Q: What does HSE give for Cd₃Mg₃S₄Te₂ [Cm, No. 8]?
A: The computed largest gap near EF is 1.666 eV and the computed energy of the lowest unoccupied state relative to the highest occupied state is 1.666 eV.

Task: estimate the DFT-LDA result for a (100) slab of HfPdCuSi₂ (hafnium palladium copper silicide) [I-4m2, No. 119] (7.5 Å thick film) (remark: doubtful: it includes the strain energy of another functional's geometry).
Answer: surface formation energy 2.1 J/m^2

Task: estimate the BEEF-vdW result for neutral C at an interstitial site (Cᵢ) in In-Sn-Bi compound In₉Sn₂Bi [P4/mmm, No. 123] (24-atom supercell, referenced to the pure elements) (remark: doubtful: it includes the strain energy of another functional's geometry).
Answer: defect formation enthalpy ΔHf 3.5 eV

Q: What does BLYP give for a (110) slab of TiMnRhGe (titanium manganese rhodium germanide) [F-43m, No. 216] (12.6 Å thick film)?
A: The vacuum work function is 3.8 eV.

Task: estimate the r2SCAN+SOC result for a (100) slab of Zr₂TaSi₂ (zirconium tantalum silicide) [P4/mbm, No. 127] (10.2 Å thick film) (remark: doubtful: it includes the strain energy of another functional's geometry).
Answer: surface formation energy 2.7 J/m^2

Q: What does GGA-PBEsol give for a N-for-As substitution (N_As) in chalcopyrite cadmium silicon arsenide (1/16 substitution)?
A: The energy of substitution is 0.0 eV.

Q: What does HSE give for a (100) slab of TiGeO₄ [I-4m2, No. 119] (3.7 Å thick film)?
A: The IP is 9.3 eV.

Task: estimate the GGA-PBEsol result for a F-for-Cl substitution (F_Cl) (site 1 of 2) in RbICl₆ [C2/m, No. 12] (1/24 substitution).
Answer: energy of substitution -1.6 eV

Task: estimate the GGA-PBEsol result for a (001) slab of Y-Ru-Sn compound YRu₄Sn₆ [I-42m, No. 121] (9.8 Å thick film).
Answer: surface formation energy 1.6 J/m^2

Q: What does rev-vdW-DF2 give for a two-dimensional structure of MoWS₂Te₂ [Pm, No. 6] (1 layer thick)?
A: The spectral absorptance of the suspended film at a wavelength of 589 nm is 12.24 % and the spectral absorptance of the suspended film at a wavelength of 193 nm is 10.74 %.

Q: What does r²SCAN give for a two-dimensional structure of Nb₂Sn₃S₁₀ (niobium tin sulfide) [C2/m, No. 12] (2L)?
A: The E_vac − E_CBM is 5.7 eV.

Q: What does r²SCAN give for a neutral vacancy on the As sublattice (V_As) in KCaAs (potassium calcium arsenide) [P4/nmm, No. 129] (24-atom supercell, referenced to the pure elements)?
A: The defect formation enthalpy ΔHf is 4.2 eV.

Task: estimate the GGA-PBEsol result for a Fe-for-Mn substitution (Fe_Mn) in MnLaSiN [P4/nmm, No. 129] (1/8 substitution).
Answer: energy of substitution -0.3 eV

Q: What does GGA-PBEsol give for a (001) film of Mg6Pt5Ag (about 14 Å thick ({101} on the underlying tetragonal axes))?
A: The computed Eg is 0.0 eV.

Q: What does r²SCAN give for a (110) slab of Co-Pt-Al compound Co₄PtAl₅ [P4/mmm, No. 123] (5.9 Å thick film)?
A: The electronic density of states near the Fermi level (within about 0.2 eV) is 0.470 states/eV per atom, the spin polarization around the Fermi energy is -11.87 % and the largest atomic spin magnetic moment is 1.226 Bohr magnetons.

Q: What does r²SCAN give for a (001) slab of Sc-Ni-Ga compound ScNiGa₂ [Cmcm, No. 63] (12.8 Å thick film)?
A: The surface formation energy is 1.9 J/m^2.

Q: What does PET-MAD-S 1.6 (machine-learned potential) give for an Al-for-Ga substitution (Al_Ga) in La-Y-Ga compound LaY₂Ga₆ [P-31m, No. 162] (1/18 substitution)?
A: The energy of substitution is 0.4 eV.

Task: estimate the r²SCAN result for a Gd-for-In substitution (Gd_In) in hexagonal GaInO₃ (1/6 substitution).
Answer: energy of substitution -4.3 eV

Q: What does GGA-PBEsol give for a (001) slab of Ni₄S (nickel sulfide) [P-42₁c, No. 114] (7.5 Å thick film)?
A: The electronic density of states near the Fermi level (within about 0.2 eV) is 1.373 states/eV per atom.

Task: estimate the rev-vdW-DF2 result for the (110) surface of PbClBr [Pnma] (3.9 Å film).
Answer: IP 7.1 eV

Task: estimate the GGA-PBEsol result for ordered Ga₀.₅Al₀.₅As [P1, No. 1].
Answer: computed largest gap near EF 0.897 eV and computed energy of the lowest unoccupied state relative to the highest occupied state 0.897 eV

Q: What does optB88-vdW give for a neutral vacancy on the Se sublattice (V_Se) (site 3 of 3) in ordered GaSe₀.₅S₀.₅ [Cm, No. 8] (36-atom supercell, referenced to the pure elements) (remark: doubtful: it includes the strain energy of another functional's geometry)?
A: The defect formation enthalpy ΔHf is 2.2 eV.

Task: estimate the MACE-MPA-0 (machine-learned potential) result for Ba3Ag2Sn2 [C2/m] (remark: without LO-TO splitting).
Answer: highest optical phonon frequency at Γ 118 cm^-1

Q: What does GGA-PBEsol give for a neutral Sr vacancy (9-fold site) in Sr3Mn2O7 [I4/mmm] (48-atom cell) (remark: not the ground state)?
A: The electronic density of states near the Fermi level (within about 0.4 eV) is 0.477 states/eV per atom, the spin polarization around the Fermi energy is 83.66 %, the net spin magnetic moment per cell is 22 Bohr magnetons and the largest atomic spin magnetic moment is 2.250 Bohr magnetons.